Computed values

BN in F-43m, vanadium (V, which isn't a vacancy) on B's site, charge +1, spin 1/2, about D2d symmetry, nucleus: B with 4 N at 1.53 to 1.57 Å, 2.63 Å from the atom with the most spin, mean of 8 alike by DD-PBE0 on HSE06 geometries → isotropic hyperfine parameter a for ¹¹B 11.5 MHz, b(¹¹B) (A∥ = a + 2b) 1.70 MHz, ¹¹B quadrupolar coupling constant C<sub>Q</sub> -0.44 MHz, Voronoi spin population of the atom 0.008 electrons